Computed values

Within DFT-r2SCAN, SnIn2MgO6 (space group R3) (+0.5% uniaxial deformation along [1-100]) is found to have an average transverse strain of -0.161 %. PbSn2Si (space group I-42d) (-1% uniaxial deformation along [110]) was studied in DFT-r2SCAN, where its average transverse strain equals 0.247 %. GaAlN2 (space group R-3m) (+1.5% uniaxial strain along [0001]) was studied in DFT-r2SCAN, where its average transverse strain equals -0.151 %. Within DFT-HSE06, 4H-zinc sulfide (+1% uniaxial deformation along [0001]) is found to have an average transverse strain of 0.029 %. SnPb3STe3 (space group R3m) (-2% uniaxial deformation along [0001]) was studied in DFT-HSE06, where its average transverse strain equals 0.606 %. Within DFT-r2SCAN, LuNaO2 (space group P63/mmc) (-2% uniaxial deformation along [1-100]) is found to have an average transverse strain of 0.388 %. ordered W0.5Mo0.5S1.5Se0.5 (space group P3m1) (+1.2% uniaxial deformation along [0001]) was studied in r²SCAN+D3(BJ), where its average transverse strain equals -0.040 %. Within DFT-r2SCAN, tetragonal germanium dioxide (+1% uniaxial deformation along [110]) is found to have an average transverse strain of -0.102 %. silver gallium telluride (space group I-42d) (-0.75% uniaxial deformation along [110]) was studied in DFT-HSE06, where its average transverse strain equals 0.237 %. Within DFT-r2SCAN, ordered In0.2Sc0.2Al0.6N (space group R3m) (-1.2% uniaxial deformation along [0001]) is found to have an average transverse strain of 0.271 %. Within r²SCAN+D3(BJ), 1T-hafnium diselenide (space group P-3m1) (+0.5% uniaxial deformation along [0001]) is found to have an average transverse strain of -0.026 %. CdBe4Te5 (space group I-4m2) (-1.6% uniaxial deformation along [001]) was studied in DFT-HSE06, where its average transverse strain equals 0.518 %.